Calculations on O vacancy in the vicinity of the a-InGaZn4O7/a-Al2O3 interface (at a depth of 6.4 Å in amorphous InGaZn4O7 from interface 1) with HISS (remark: one site in one model; shallow levels aren't counted; a lower structure may be missing) yield a stable defect charge at EF − EV = 0, with EV that of a-InGaZn4O7 of 2 e and a q(EF = E_CBM), a-InGaZn4O7 of 0.00 e. With HISS, we obtain for near-interfacial O_i defect in an a-HfO2/a-InGaZn4O7 stack (3.3 Å into the amorphous InGaZn4O7 from interface 1, bonded to 1 O + 2 Zn at charge 0, bonded to 1 Hf + 3 Zn at charge -2) (remark: one site in one model; shallow levels aren't counted; includes a wider rearrangement of the stack; the defect moves or rebonds away from this site; its depth differs with its charge) a stable defect charge at EF − EV = 0, with EV that of a-InGaZn4O7 of 0.00 e and a q(EF = E_CBM), a-InGaZn4O7 of -2 e.